Computed values

Crystal; Symmetry; Method; net magnetic moment μ [μB per atom]
K4SnTe4; P-421c, No. 114; DFT-PBE; 0.00
CoCrO(AsO4); C2/c; DFT-r2SCAN; 0.00
RbTcF5; C2/c, No. 15; r2SCAN+rVV10; 0.00
Cs2Sn2Se5; C2, No. 5; r2SCAN+rVV10; 0.00
PdAs; Fm-3m; DFT-r2SCAN; 0.00
chromium(II,III) fluoride; C2/m, No. 12; r2SCAN+U; 0.00
HfIr5Be2; P4/mmm; DFT-r2SCAN; 0.00
Li10Hg2S7; Cm, No. 8; DFT-r2SCAN; 0.00
La3Al; Pmmn, No. 59; DFT-r2SCAN; 0.00
diiron silicide; P-3m1, No. 164; DFT-r2SCAN; 0.00
Ca2Pt2In; Immm; DFT-r2SCAN; 0.00
hexagonal Na3P; P63/mmc; DFT-PBE; 0.00